DFT (r2SCAN) run on nitrogen dangling bond with three Ga neighbours plus an added F atom, near the interface of Si₃N₄ grown on the polar faces of GaN, at a depth of 1.0 Å in GaN, measured from interface 2 between its N face (0001̄) and Si₃N₄ (remark: one site in one model; the site was built around H, so may be tight; a lower structure may be missing; a nearby site is lower; a lower state of another sort isn't counted; not checked against measurements) finished: F binding energy (positive if bound) relative to interstitial F 4.9 Å into GaN, Fermi level at the GaN VBM = 1.61 eV